Simulation summary

At the r2SCAN+rVV10//rev-vdW-DF2 level, the reaction Mo(CH2CHCH2)(Cp)* → Mo(CH2CHCH2)* + (Cp)* on Mo(111) (remark: the same calculation in rev-vdW-DF2 missed its lab check; DFT didn't follow the whole path) shows an Ea from the adsorbed reactant of 1.05 eV.
According to vdW-DF2, NMe3 adsorbed on bare NiAl(110) (molecular adsorption, coverage 1.08 nm⁻²) has a closest bonding distance of adsorbate N to surface Al of 2.31 Å.
At the r2SCAN level, a Ga atom (bonded to 4 O at 1.83 to 1.93 Å) in low-density non-crystalline InGaZnO4 (mass density 5.53 g/cm³) (no defects, quench #5) (remark: such values missed their lab check; a learned potential made the glass) shows a NQCC C_Q for Ga-71 of 14.8 MHz and an electric-field-gradient (EFG) asymmetry η of 0.53.
At the rev-vdW-DF2 level, CH3C(CH)CH3 on Ru(0001) shows a shortest interfacial C–Ru bond, adsorbate C to surface Ru of 2.05 Å, a shortest interfacial H–Ru bond, adsorbate H to surface Ru of 1.86 Å, an internal C-H bond length of the adsorbate of 1.20 Å and a r_max(C–C), adsorbate-internal bonds of 1.51 Å.
At the r2SCAN level, oxygen interstitial (O_i) in a-In-Ga-Zn-O with In:Ga:Zn = 5:1:3 (at a site where it rests at charge 0 as a peroxide ion, with O bonded to Ga at 2.03 Å, Zn at 2.14 Å, In at 2.37 Å, and O bonded to Zn at 2.13 Å, Zn at 2.21 Å, In at 2.31 Å, Fermi level at the conduction band minimum, against ½O2) (remark: a learned potential made the glass; not checked against measurements, and a related check on crystals missed; a single hole may be bound too weakly; one site in one model) shows a charged-state formation energy (q = -1) of 0.07 eV.
According to CCSD(T)//ωB97X-D3(BJ), SiBr4 + SiH2 → SiH2BrSiBr3 (insertion, gas phase) (remark: the same calculation in ωB97M-V missed its lab check on activation energies; its basis overbinds saddles with such heavy atoms, so the barrier is probably too low) has an enthalpy of activation at 298 K (singlet pathway, from separated reactants) of -8.8 kJ mol⁻¹.
According to r2SCAN+rVV10, polar orthorhombic (Pca2_1) ZrO2, Nb on 12.5% of cation sites, compensating cation vacancies on 3.12% of cation sites (fully relaxed (zero stress), one Zr27Nb4O64 SQS realization, single ferroelectric domain, Voigt axes 1 ∥ long lattice vector and 3 ∥ P counted from fluorite) (remark: not checked against measurements) has a stiffness matrix element C11 of 315 GPa, a stiffness matrix element C22 of 333 GPa, a stiffness matrix element C33 of 331 GPa, a stiffness matrix element C23 of 100 GPa, a stiffness matrix element C13 of 80 GPa and a stiffness matrix element C12 of 110 GPa.
At the rev-vdW-DF2 level, SiH4(ads) on TaSi2(10-12) with Si termination (remark: this method missed its lab check on binding energies; some starts fell apart, so it may be short-lived) shows a free energy of adsorption with harmonic vibrational contributions at 200 °C and 10 Pa of 0.35 eV, a free energy of adsorption with harmonic vibrational contributions at 300 °C and 10 Pa of 0.59 eV and a free energy of adsorption with harmonic vibrational contributions at 400 °C and 10 Pa of 0.83 eV.
According to ωB97M-V/SMD//B3LYP-D4, water attack on cluster-modeled SiCN (Si(CH3)(OH)2-NHSiH3) with Si-N bond rupture in aqueous solution (associative mechanism, in pure water, 3 extra water molecules treated explicitly) (remark: this method missed its lab check; the change with temperature is unreliable; ωB97M-V's Si-N barriers are far below those from measured etch rates) has a Gibbs free energy barrier at 80 °C (largest rise from the reactants or any preceding minimum) of 110.1 kJ mol⁻¹, a lg(k/s⁻¹) per bond from Eyring theory in pure H2O at 80 °C of -3.4, a Gibbs free energy barrier at 160 °C (largest rise from the reactants or any preceding minimum) of 125.9 kJ mol⁻¹ and a lg(k/s⁻¹) per bond from Eyring theory in pure H2O at 160 °C of -2.2.
At the ωB97X-D3(BJ) level, gaseous GeH3SiHCl2 shows a net dipole moment of 1.48 D.
At the ωB97M-V//ωB97X-D3(BJ) level, the unimolecular decomposition of the free TiF2 cation to F + TiF⁺ (remark: not checked against measurements) shows a fragmentation energy at 0 K of 5.37 eV.
At the ωB97M-V/SMD//B3LYP-D4 with no outer waters level, aqueous [ReO2F3(H2O)] (distorted octahedral, singlet) shows an IAO net charge q(Re) of 2.38 e, an average IAO charge per F ligand of -0.53 e, an average oxo ligand charge (IAO) of -0.48 e, a net charge of the inner-sphere water molecule in the intrinsic atomic orbital basis of 0.17 e and an IAO charge on the most positive H of 0.450 e.
At the LC-ωPBE-D3(BJ)/SMD//B3LYP-D4 level, the wet-etch step in which aqueous F⁻ breaks the Si-C bond of the SiC or SiCO model cluster Si(OH)3-C(SiH3)3 (associative alternative to the lowest reaction path identified, at 1 M etchant with 3 more explicit waters) (remark: this method missed its lab check) shows a Gibbs free energy barrier at 25 °C (largest rise from the reactants or any preceding minimum) of 98.0 kJ mol⁻¹.
According to transition-state theory on HSE06-D3(BJ)//r2SCAN+rVV10, the reaction [C11H19O2]* + RuO4 → [C11H19O2]O2RuO2* at a full inhibitor layer of 2,2,6,6-tetramethyl-3,5-heptanedione (enol) (bound by Hthd + OH* → C11H19O2* + H2O; 1.4 per nm²) on amorphous SiO2 surface with an OH density of 4.1 nm⁻² (supercell area 1.45 nm², p_gas = 10 Pa) (remark: not checked against measurements; one patch of a glass that a learned potential made; the reference layer relaxed to a lower form; the slab has a lower form; with estimated vibrations) has an Arrhenius activation energy Ea with the adsorbed state as initial state, T = 250 °C of 0.58 eV, a log10[k(250 °C)/s⁻¹] for the adsorbed precursor state reacting of 6.1, a log kb (base 10, backward reaction, s⁻¹) at 250 °C of -7.0 and a log10 of the forward rate per site in s⁻¹ at 250 °C, ignoring the reverse reaction of -1.6.
According to PBEsol on HSE06 geometries, the point defect Vac_{Hf} in hafnon (HfSiO4) (charge -1, spin 1/2, about C1 symmetry, nucleus: Hf with 8 O at 2.10 to 2.26 Å, 4.55 Å from the atom with the most spin) (remark: this charge is never the stable one) has a net unpaired spin inside the atomic Voronoi polyhedron of -0.001 electrons.
At the PBEsol on rescaled r2SCAN geometries level, a free-standing 1.75 nm thick (100) film of CoSi (P213) (32 atomic layers, both faces Co/Si-terminated and cut 0.87 Å above the next Co/Si layer, 300 K, current along the more conductive in-plane <100> axis) (remark: not checked against measurements; functionals differ widely on its moments) shows a ballistic conductance per unit width for a Fermi level shift of -0.2 eV of 5.70 G₀/nm, a ballistic conductance per unit width for a Fermi level shift of -0.1 eV of 4.79 G₀/nm, a ballistic conductance per unit width for a Fermi level shift of +0.1 eV of 5.09 G₀/nm and a ballistic conductance per unit width for a Fermi level shift of +0.2 eV of 5.02 G₀/nm.